Calculated properties

At the r2SCAN meta-GGA level, K2CuAs [#63] shows a Fermi surface complexity factor at a hole concentration of 10²¹ cm⁻³ and 600 K of 0.8.